Calculated properties

DFT-PBE predicts that MnFePtGa (110) [F-43m, #216] (8.5 Å thick) has an average DOS within approximately ±0.2 eV of the Fermi level of 0.994 states/eV per atom, a spin polarisation in the vicinity of the Fermi level of -41.62 % and a maximum atom-resolved spin moment of 3.530 μ_B.
DFT-r2SCAN predicts that D019 WIr3 (0001) [P63/mmc, #194] (6.6 Å thick) has an average DOS within approximately ±0.2 eV of the Fermi level of 0.608 states/eV per atom.